Computed values

Crystal, System, Theory, Result
gaseous NCl2Br, name: bromodichloroamine, ωB97X-D3(BJ), central atom–ligand distance d(N–Cl) 1.733 angstrom; distance between the nitrogen and bromine atoms 1.895 angstrom; Br-N-Cl bond angle (min.) 108 deg; largest Br–N–Cl bond angle 109 deg; Cl–N–Cl angle 108 deg
gaseous NClBr2⁺, "doublet, cation of: dibromochloroamine", ωB97X-D3(BJ), distance between the nitrogen and chlorine atoms 1.640 angstrom; central atom–ligand distance d(N–Br) 1.806 angstrom; Br–N–Br angle 121 deg; Br–N–Cl angle 120 deg